According to r²SCAN, InNaSe₂ (R-3m) has an isochoric specific heat at 298 K of 0.326 J/(g K).
According to r²SCAN, La₂O₃ (R-3c) has an isochoric specific heat at 298 K of 0.334 J/(g K).
At the r2SCAN+U level, farringtonite-type Co₃P₂O₈ shows an isochoric specific heat at 298 K of 0.597 J/(g K).
At the r2SCAN+rVV10 level, C₁₀H₁₈N₂O₆Zn₂ (P2₁/c) shows an isochoric specific heat at 298 K of 0.873 J/(g K).
At the r²SCAN level, BaSr2In6O12 (P-6) shows an isochoric specific heat at 298 K of 0.364 J/(g K).
According to r2SCAN+rVV10, ThTl₄Te₄ (C2/m) has an isochoric specific heat at 298 K of 0.142 J/(g K).
According to r2SCAN+rVV10, MgCdTe2 (R3m) has an isochoric specific heat at 298 K of 0.244 J/(g K).
At the r2SCAN+rVV10 level, VP₂S₆ (P1) shows an isochoric specific heat at 298 K of 0.618 J/(g K).
At the r²SCAN level, sodalite-type Al₆Ca₄O₁₂S (I-43m) shows an isochoric specific heat at 298 K of 0.738 J/(g K).
At the r²SCAN level, AgBaF₄ (I4/mcm) shows an isochoric specific heat at 298 K of 0.422 J/(g K).
At the r2SCAN+rVV10 level, AgGaTe2 (I-42d) shows an isochoric specific heat at 298 K of 0.223 J/(g K).
According to r2SCAN+U, LaCoTeO6 (P312) has an isochoric specific heat at 298 K of 0.387 J/(g K).
At the r²SCAN level, Ba5Ho8Zn4O21 (I4/m) shows an isochoric specific heat at 298 K of 0.308 J/(g K).
According to r²SCAN, Ge2ON2 (Cmc21) has an isochoric specific heat at 298 K of 0.440 J/(g K).
At the r2SCAN+U level, CoSnB₂O₆ (R-3) shows an isochoric specific heat at 298 K of 0.524 J/(g K).
At the r²SCAN level, RbOH (Cmc2₁) shows an isochoric specific heat at 298 K of 0.518 J/(g K).
At the r2SCAN+rVV10 level, CaI₂·2H₂O (C2/m) shows an isochoric specific heat at 298 K of 0.470 J/(g K).
According to r2SCAN+rVV10, α-MoHg₂O₄ has an isochoric specific heat at 298 K of 0.249 J/(g K).
At the r²SCAN level, Ba₃Sb₂O₆ (P-1) shows an isochoric specific heat at 298 K of 0.313 J/(g K).
At the r²SCAN level, Co3Ru (P-6m2) shows an isochoric specific heat at 298 K of 0.334 J/(g K).
At the r2SCAN+rVV10 level, BaGdCuTe3 (Cmcm) shows an isochoric specific heat at 298 K of 0.198 J/(g K).
At the r2SCAN+U level, CrBO3 (R-3c) shows an isochoric specific heat at 298 K of 0.659 J/(g K).
According to r2SCAN+rVV10, In₃BiS₆ (P2₁/m) has an isochoric specific heat at 298 K of 0.310 J/(g K).
According to r2SCAN+rVV10, LaPb₆O₇Br (Cmcm) has an isochoric specific heat at 298 K of 0.211 J/(g K).